Simulation summary

| Formula | Symmetry | Case | Method | Remark | Result | experiment |
|---|---|---|---|---|---|---|
| LaSb3O9 | Cmcm | O interstitial | hybrid DFT (HSE06) | - | ε(2+/+) − Ev 0.78 eV; Ec − ε(2+/+) 2.73 eV; ε(+/0) − Ev 1.69 eV; Ec − ε(+/0) 1.82 eV; ε(0/2-) − Ev 2.69 eV; Ec − ε(0/2-) 0.82 eV | - |
| alpha-Al2O3 | R-3c | Ca on Al's site next to a vacancy of Al | DFT (r2SCAN) | Ca_Al–v_Al(0) can rearrange into a lower defect; Ca_Al–v_Al(-1) can rearrange into a lower defect; Ca_Al–v_Al can rearrange into a lower defect | ε(0/-) − Ev 0.99 eV | - |
| V2O3(SeO4)2 | C2/c | F on O's site, site 8f at 0.15 0.12 0.91 | r2SCAN with HSE06 band edges | further charges may be stable | ε(+/0) − Ev 2.42 eV; Ec − ε(+/0) 1.31 eV | - |
| w-aluminum nitride | - | pair made of an O-for-N substitution and a N vacancy | hybrid DFT (HSE06) | O_N–v_N(+4) may not be converged | ε(4+/2+) − Ev 0.47 eV; Ec − ε(4+/2+) 5.13 eV | - |
| K3PaSn2S6 | C2/m | Sb-for-Sn substitution | hybrid DFT (HSE06) | - | ε(+/0) − Ev 1.17 eV; Ec − ε(+/0) 0.89 eV | - |
| beta-gallium oxide | - | N-for-O substitution | DFT (r2SCAN) | - | ε(4+/2+) − Ev 0.00 eV; ε(2+/+) − Ev 0.31 eV; ε(+/0) − Ev 0.55 eV; ε(0/-) − Ev 1.72 eV | Ga2O3 (β, C2/m): defect level above the valence band = 0.165 eV (film, for N, acceptor) |
| Zn2TeSe | I-42d | Te on the Zn site | r2SCAN+rVV10 with HSE06 band edges | - | ε(2+/+) − Ev 0.21 eV; Ec − ε(2+/+) 2.07 eV; ε(+/0) − Ev 0.75 eV; Ec − ε(+/0) 1.53 eV; ε(0/-) − Ev 1.52 eV; Ec − ε(0/-) 0.76 eV | - |
| scandium oxysulfide (Sc2O2S) | P63/mmc | N-for-S substitution | hybrid DFT (HSE06) | - | ε(0/-) − Ev 1.28 eV; Ec − ε(0/-) 1.91 eV | - |
| Mg2GaPN4 | Pmn21 | C-for-N substitution, 4b position, fractional coordinates 0.22, 0.81, 0.09 | hybrid DFT (HSE06) | - | ε(0/-) − Ev 1.71 eV; Ec − ε(0/-) 2.33 eV | - |
| β-silicon nitride | - | Bi-for-Si substitution | DD-RSH-CAM | further charges may be stable | ε(+/-) − Ev 2.73 eV; Ec − ε(+/-) 4.19 eV; ε(-/2-) − Ev 5.55 eV; Ec − ε(-/2-) 1.37 eV; ε(2-/3-) − Ev 5.90 eV; Ec − ε(2-/3-) 1.02 eV | - |
| Sr2CuGaO3S | P4/nmm | Li on Sr's site, site 2c at 0.25 0.25 0.18 | hybrid DFT (HSE06) | - | ε(0/-) − Ev 0.10 eV; Ec − ε(0/-) 1.96 eV | - |
| CaAl4S7 | Pmn21 | Si-for-Al substitution, 4b position, fractional coordinates 0.12, 0.65, 0.22 | DD-RSH-CAM | - | ε(+/-) − Ev 3.94 eV; Ec − ε(+/-) 1.56 eV | - |